{"compound": "EuIn4", "system": "(110)-oriented film, thickness ~9 Å, Sn replacing the outermost In atoms", "method": "GGA-PBEsol", "avg. NN distance r_NN [Å]": 2.988, "height difference Δz between the highest and lowest atoms [Å]": 7.927, "shortest interatomic distance between a substituted site and the remainder of the film [Å]": 2.892}
{"compound": "monoclinic TaMoS3Te", "space_group": "#10", "system": "freestanding sheet, 1-layer slab", "method": "r²SCAN+SOC", "remark": "doubtful", "work function Φ [eV]": 4.95}
{"compound": "monoclinic Rb2HOBr (010)", "space_group": "#11", "system": "8.8 Å thick", "method": "PBEsol+D3(BJ)", "remark": "doubtful: it includes the strain energy of another functional's geometry", "surface formation energy [J m⁻²]": 0.35}
{"compound": "orthorhombic Cd2HgS2Te (100)", "space_group": "#44", "system": "12.9 Å thick", "method": "GGA-PBEsol", "electron affinity (EA) [eV]": 4.43}
{"compound": "Ga3AlSb4", "space_group": "P-4m2", "system": "Cd substituting for Ga (site 1 of 2), 1 in 12", "method": "r²SCAN", "ΔE_sub [eV]": 0.71}
{"compound": "monoclinic BaThP2O8", "space_group": "#15", "method": "HSE", "computed width of the largest electronic gap close to E_F [eV]": 7.539, "computed energy separation between the highest filled and lowest empty states [eV]": 7.539}
{"compound": "tetragonal In2AlAs2Sb", "space_group": "#119", "system": "substitutional sulfur on the arsenic site (S_{As}), 1 in every 10 substituted", "method": "SG4", "remark": "doubtful", "ΔE_sub [eV]": -0.21}
{"compound": "monoclinic Y2Sc5AlN8", "space_group": "#12", "system": "substitutional carbon on the nitrogen site (C_{N}) (next to 4 Sc and 2 Y), 1 in every 16 substituted", "method": "SCAN+rVV10", "total magnetic moment per cell [μ_B]": 1, "max. atomic spin moment m_s [μ_B]": 0.327}